According to DFT-HSE06, La2RhCuB2N2 (P-4m2) has a volume per atom of 13.7 Å³ per atom.

According to DFT-r2SCAN, Ru2NiCuAl2 (P4mm) (-1% [100] uniaxial strain) has a density of states within about 0.4 eV of the Fermi energy of 0.815 states/eV per atom, an elastic strain energy of 0.557 meV atom⁻¹ and a uniaxial stress σ (positive in tension) of -1.519 GPa.

At the PET-OMat-S (machine-learned potential) level, Mn2Rh5Cu (I4/mmm) (at p = 4 GPa) (remark: not the ground state) shows a volume per atom of 13.3 Å³ per atom.

At the TASK level, ScAgS2O8 (C2/m) shows a 50th-percentile optical transition energy of 12.98 eV.

At the DFT-HSE06 level, Sr2Fe4GeP3 (Amm2) shows a calculated energy band gap of 0.00 eV.

According to DFT-HSE06, CdSc4Sb4Se (R3m) (keeping the CdAl4Sb4Se lattice) has a calculated minimum vertical band gap of 1.493 eV.

At the DFT-r2SCAN level, Li6PO5F (F-43m) (remark: doubtful) shows a hole effective mass mh* harmonically averaged over directions of 4.447 m_0.

According to WC, Pb4SnSe2Te3 (R-3m) has a calculated minimum vertical band gap of 0.430 eV.